HSE06 run on orthorhombic CuMgO2 in Cmme, +1.5% [010] uniaxial strain (remark: without LO-TO splitting) finished: highest zone-center phonon = 535 cm-1
HSE06 run on monoclinic Pb4S2SeTe in Cm finished: calculated smallest direct gap = 0.966 eV
GW (G₀W₀@r²SCAN) run on rhombohedral Ga5In3P2As6 in R3m, under biaxial strain of +1.6% in the (0001) plane, other dimensions fixed finished: calculated band gap = 0.66 eV
vdW-DF-cx run on tetragonal ZnNiPtTi in I-4m2 (remark: without LO-TO splitting) finished: highest zone-center phonon = 280 cm-1
PBEsol run on rhombohedral ordered Si0.5Ge0.125Sn0.375 in R3m, biaxial ε∥ = -1%, (0001) plane finished: volume = 24.9 Å³/atom
r²SCAN+SOC run on orthorhombic GaIn2Ru6Nb3 in Immm finished: density of states within about 0.4 eV of the Fermi level = 0.195 states/eV per atom, energy of mixing from NbRu2Ga and NbRu2In in the Fm-3m structure = 7.559 meV/atom
r2SCAN run on orthorhombic BaV2O6 (barium metavanadate) in Pbam finished: volume = 13.1 Å³/atom
r²SCAN+D3(BJ) run on orthorhombic Zn2Cd2S3Se in Cmm2, ε = +3.6% along [010], all other strain components zero finished: mean electronic relative permittivity = 5.792, long-wavelength refractive index (mean over directions) = 2.407
HSE06 run on hexagonal TlLaO3 in P63/mmc finished: lowest optical phonon at the zone centre (negative if imaginary) = -51.73 cm⁻¹
PET-OMat-S (machine-learned potential) run on orthorhombic GaAlNi in Amm2 (remark: without LO-TO splitting) finished: highest zone-center phonon = 380 cm-1
HSE06+D3(BJ) run on Ag2TeBr6 in R-3 finished: lowest optical phonon at the zone centre (negative if imaginary) = 20.30 cm⁻¹
r2SCAN run on rhombohedral CsNbCl6 (cesium hexachloroniobate(V)) in R-3, pressurized to 6 GPa finished: lowest optical phonon at the zone centre (negative if imaginary) = 79.29 cm⁻¹